Simulation summary

Task: estimate the HSE06 ΔSCF on r2SCAN geometries result for Te on O's site in monoclinic HfO2 [P21/c] (charge +2, on the O site with 3 Hf at 2.04 to 2.14 Å, atom: Hf with 6 O at 2.02 to 2.44 Å and 1 Te at 2.60 Å, 2.5 Å from the defect) (remark: such values missed their lab check, which had only other elements; the frozen core may make Hf's shifts 10 to 20% too large).
Answer: Hf 4f core-level binding energy shift from the defect-free crystal 0.09 eV